Computed values

r2SCAN+rVV10 predicts that La/V co-substituted Pca2₁ ZrO2 (La on 9.38% of cation sites, V on 9.38% of cation sites) (zero stress, one Zr26La3V3O64 special quasirandom structure (SQS)) (remark: not checked against measurements; the polar phase is strongly distorted) has a unit-cell parameter a of 5.383 angstrom, a unit-cell edge b of 5.085 angstrom and a c of 5.134 angstrom.
PBEsol predicts that NaCl-type Zn0.67Mg0.33O with Sc on 12.5% of cation sites, compensated by 6.25% cation-site vacancies (zero stress, one Zn23Mg16Sc6O48 special quasirandom structure (SQS)) (remark: not checked against measurements) has a unit-cell parameter a of 4.273 angstrom.
LDA predicts that perovskite BaZrO3 with 1 Zr vacancy and 2 O vacancies in 8 formula units (lowest arrangement found, stress-free, space group Pm, pseudocubic axes a ≤ b ≤ c) (remark: not checked against measurements) has a cell parameter a of 4.110 angstrom, a cell parameter along the b axis of 4.114 angstrom, a lattice constant c of 4.183 angstrom, a cell volume divided by the number of formula units of 70.72 Å3, an average bond angle at anions shared by neighboring octahedra of 166.6 deg and a max(abs(α − 90°), abs(β − 90°), abs(γ − 90°)) of 0.4 deg.
LDA predicts that nonpolar layered hexagonal Al0.67Sc0.33N with its layers held flat and zinc substituting for 8.33% of the cations and oxygen for 8.33% of the anions (zero stress, one Al28Sc16Zn4N44O4 special quasirandom structure (SQS)) (remark: not checked against measurements) has a unit-cell parameter a of 3.405 angstrom and a c of 4.281 angstrom.
r2SCAN+rVV10 gives polar orthorhombic Hf0.5Zr0.5O2 (space group 29) with a cation-site Ti fraction of 12.5% ((111) film, equibiaxial strain +2%, one SQS realization, cell contents Hf14Zr14Ti4O64) (remark: not checked against measurements) a unit-cell parameter a of 5.312 angstrom, a unit-cell edge b of 5.027 angstrom and a c of 5.068 angstrom.
PBEsol gives layered hexagonal (held flat) AlN with Zn on 25% of the cation sites and Ge on 25% of the cation sites (stress-free, one quasi-random Al24Zn12Ge12N48 cell) (remark: not checked against measurements) a unit-cell parameter a of 3.315 angstrom and a c of 4.411 angstrom.
LDA gives beryllium and tin co-doped AlN, hexagonal BN-like polymorph with planarity enforced, 16.7% and 16.7% of cation sites respectively (zero stress, one Al32Be8Sn8N48 special quasirandom structure (SQS)) (remark: not checked against measurements) a unit-cell parameter a of 3.259 angstrom and a c of 4.385 angstrom.
r2SCAN predicts that rock salt ZnO with S on 4.17% of the anion sites (Zn48O46S2 supercell, zero stress) (remark: not checked against measurements) has a unit-cell parameter a of 4.306 angstrom.
LDA predicts that a perovskite cell of 8 SrZrO3 units with 6 of its zirconium atoms replaced by hafnium (single SQS, zero stress, space group P21/m, pseudocubic axes a ≤ b ≤ c) (remark: not checked against measurements) has a cell parameter a of 4.034 angstrom, a cell parameter along the b axis of 4.045 angstrom, a lattice constant c of 4.045 angstrom, a cell volume divided by the number of formula units of 66.00 Å3, an average bond angle at anions shared by neighboring octahedra of 155.2 deg and a max(abs(α − 90°), abs(β − 90°), abs(γ − 90°)) of 0.5 deg.
r2SCAN gives rock salt AlN with Li on 8.33% of the cation sites and Hf on 16.7% of the cation sites (stress-free, one quasi-random Al36Hf8Li4N48 cell) (remark: not checked against measurements) a unit-cell parameter a of 4.175 angstrom.
PBEsol predicts that cubic (B1) Al0.75Sc0.25N with 8.33% cation-site Si and 8.33% anion-site C substitution (zero stress, one Al32Sc12Si4C4N44 special quasirandom structure (SQS)) (remark: not checked against measurements) has a unit-cell parameter a of 4.182 angstrom.
r2SCAN gives layered hexagonal (held flat) AlN with Zn on 16.7% of the cation sites and Zr on 16.7% of the cation sites (clamped to the wurtzite phase's (0001) plane at 0% biaxial strain, one quasi-random Al32Zn8Zr8N48 cell) (remark: not checked against measurements) a unit-cell parameter a of 3.225 angstrom and a c of 4.665 angstrom.
PBEsol predicts that a perovskite superlattice with BaTiO3 and BaZrO3 layered parallel to the (001) plane (2 and 2 cation planes in turn, stress-free, space group Pnc2, pseudocubic axes a ≤ b) (remark: not checked against measurements) has a cell parameter a of 4.129 angstrom, a cell parameter along the b axis of 4.129 angstrom, a lattice constant c of 4.043 angstrom, a cell volume divided by the number of formula units of 68.92 Å3, an average bond angle at anions shared by neighboring octahedra of 170.5 deg and a max(abs(α − 90°), abs(β − 90°), abs(γ − 90°)) of 0.3 deg.
LDA gives Pca2₁ HfO2 with 6.25% La on cation sites and 3.12% H on anion sites (zero stress, one Hf30La2O62H2 special quasirandom structure (SQS)) (remark: not checked against measurements) a unit-cell parameter a of 5.204 angstrom, a unit-cell edge b of 5.008 angstrom and a c of 5.034 angstrom.
r2SCAN gives zinc and molybdenum co-doped AlN, hexagonal BN-like polymorph with planarity enforced, 25% and 8.33% of cation sites respectively (zero stress, one Al32Zn12Mo4N48 special quasirandom structure (SQS)) (remark: not checked against measurements; an electronic state is unsure) a unit-cell parameter a of 3.338 angstrom and a c of 4.329 angstrom.
r2SCAN+rVV10 gives zinc blende ZnO with Se on 2.08% of the anion sites (stress-free, Zn48O47Se cell) (remark: not checked against measurements) a unit-cell parameter a of 4.559 angstrom.
PBEsol gives Ca/Sn co-doped zinc-blende GaN (4.17% Ca and 4.17% Sn, as fractions of cation sites) (zero stress, one Ga44Ca2Sn2N48 special quasirandom structure (SQS)) (remark: not checked against measurements) a unit-cell parameter a of 4.546 angstrom.
LDA predicts that rock salt AlN with Hf on 2.08% of the cation sites and C on 2.08% of the anion sites (stress-free, one quasi-random Al47HfCN47 cell) (remark: not checked against measurements) has a unit-cell parameter a of 4.031 angstrom.
r2SCAN+rVV10 predicts that layered hexagonal (held flat) Al0.75Sc0.25N with C on 2.08% of the anion sites and O on 2.08% of the anion sites (zero stress, one Al36Sc12CN46O special quasirandom structure (SQS)) (remark: not checked against measurements) has a unit-cell parameter a of 3.389 angstrom and a c of 4.275 angstrom.
PBEsol gives ZnO (wurtzite), Zr content 4.17% of cation sites, compensating cation vacancies 4.17% of cation sites (zero stress, one Zn44Zr2O48 special quasirandom structure (SQS)) (remark: not checked against measurements) a unit-cell parameter a of 3.250 angstrom and a c of 5.163 angstrom.
LDA predicts that wurtzite GaN alloyed with Zn and W at 37.5% and 12.5% of the cation sites, respectively (zero stress, one Ga24Zn18W6N48 special quasirandom structure (SQS)) (remark: not checked against measurements) has a unit-cell parameter a of 3.208 angstrom and a c of 5.188 angstrom.
r2SCAN+rVV10 gives B/Y co-doped zinc-blende AlN (4.17% B and 4.17% Y, as fractions of cation sites) (zero stress, one Al44B2Y2N48 special quasirandom structure (SQS)) (remark: not checked against measurements) a unit-cell parameter a of 4.373 angstrom.
PBEsol gives indium and yttrium co-doped AlN, hexagonal BN-like polymorph with planarity enforced, 8.33% and 8.33% of cation sites respectively (zero stress, one Al40In4Y4N48 special quasirandom structure (SQS)) (remark: not checked against measurements) a unit-cell parameter a of 3.392 angstrom and a c of 4.326 angstrom.
PBEsol predicts that NaCl-type ZnO with La on 4.17% of cation sites, compensated by 2.08% cation-site vacancies (zero stress, one Zn45La2O48 special quasirandom structure (SQS)) (remark: not checked against measurements) has a unit-cell parameter a of 4.318 angstrom.
r2SCAN+rVV10 gives polar orthorhombic (Pca2_1) Hf0.5Zr0.5O2, Al on 3.12% of cation sites, Gd on 3.12% of cation sites, compensating O vacancies on 1.56% of O sites (zero stress, one Hf15Zr15AlGdO63 special quasirandom structure (SQS)) (remark: not checked against measurements) a unit-cell parameter a of 5.258 angstrom, a unit-cell edge b of 5.051 angstrom and a c of 5.083 angstrom.
LDA gives perovskite SrHfO3:La,Na (1 La_Sr + 1 Na_Sr per 8 f.u.) (most stable of the arrangements considered, mechanically free, symmetry Pm, pseudocubic a, b, c from shortest to longest) (remark: not checked against measurements) a cell parameter a of 4.026 angstrom, a cell parameter along the b axis of 4.028 angstrom, a lattice constant c of 4.031 angstrom, a cell volume divided by the number of formula units of 65.36 Å3, an average bond angle at anions shared by neighboring octahedra of 154.4 deg and a max(abs(α − 90°), abs(β − 90°), abs(γ − 90°)) of 0.6 deg.
r2SCAN gives magnesium and silicon co-doped AlN, hexagonal BN-like polymorph with planarity enforced, 8.33% and 8.33% of cation sites respectively (on a wurtzite-phase (0001) template at 0% epitaxial strain, single quasirandom Al40Mg4Si4N48 supercell) (remark: not checked against measurements) a unit-cell parameter a of 3.113 angstrom and a c of 4.422 angstrom.
r2SCAN+rVV10 gives a (110) superlattice of rock-salt MgO and ZnO (1 and 1 cation planes in turn, stress-free, space group P4/mmm, pseudocubic axes a ≤ b) (remark: not checked against measurements) a cell parameter a of 4.229 angstrom, a cell parameter along the b axis of 4.229 angstrom, a lattice constant c of 4.223 angstrom and a cell volume divided by the number of formula units of 18.88 Å3.
r2SCAN+rVV10 predicts that layered hexagonal (held flat) GaN with Li on 2.08% of the cation sites and Hf on 4.17% of the cation sites (stress-free, one quasi-random Ga45Hf2LiN48 cell) (remark: not checked against measurements) has a unit-cell parameter a of 3.320 angstrom and a c of 4.698 angstrom.
r2SCAN+rVV10 predicts that oxygen-deficient layered hexagonal Zn0.67Mg0.33O (no buckling allowed) with Li at a cation fraction of 4.17% compensated by vacancies at 2.08% of the oxygen positions (zero stress, one Zn30Mg16Li2O47 special quasirandom structure (SQS)) (remark: not checked against measurements) has a unit-cell parameter a of 3.447 angstrom and a c of 4.309 angstrom.
r2SCAN predicts that Pca2₁ HfO2 with 6.25% Sc on cation sites and 3.12% H on anion sites (zero stress, one Hf30Sc2O62H2 special quasirandom structure (SQS)) (remark: not checked against measurements) has a unit-cell parameter a of 5.237 angstrom, a unit-cell edge b of 5.027 angstrom and a c of 5.063 angstrom.
r2SCAN gives magnesium and tin co-doped AlN, hexagonal BN-like polymorph with planarity enforced, 25% and 25% of cation sites respectively (zero stress, one Al24Mg12Sn12N48 special quasirandom structure (SQS)) (remark: not checked against measurements) a unit-cell parameter a of 3.464 angstrom and a c of 4.398 angstrom.